Crystal	Symmetry	System	Method	Remark	Change in rigid work of separation per H atom relative to the pure crystal [eV]	Critical stress σc for rigid cleavage, estimated at the r²SCAN peak-stress opening [GPa]	Relative shift of the maximum traction from the pure-crystal value, estimated at the opening of maximum traction in r2SCAN [%]
cubic aluminum (Al)	No. 225	(111) cleavage through a layer of interstitial H, 1.61 H atoms/nm² (1 per 9 primitive surface cells), charge-neutral supercell, cleaved between atomic layers 2.30 Å apart	r2SCAN+rVV10 on r2SCAN geometries	not checked against measurements	-0.50	13.0	-7.6